{"formula": "SrLa2P (strontium lanthanum phosphide)", "sg": "Cm", "case": "neutral P monovacancy (V_P), 36-atom supercell, referenced to the pure elements", "xc": "DFT-r2SCAN", "formation energy E_f [eV]": 4.32}
{"formula": "intermetallic MgNiZn11", "sg": "P-1", "case": "neutral Zn monovacancy (V_Zn) (next to 2 Mg, 1 Ni and 9 Zn), 26-atom supercell, referenced to the pure elements", "xc": "DFT-HSE06", "remark": "doubtful: it includes the strain energy of another functional's geometry", "formation energy E_f [eV]": 0.23}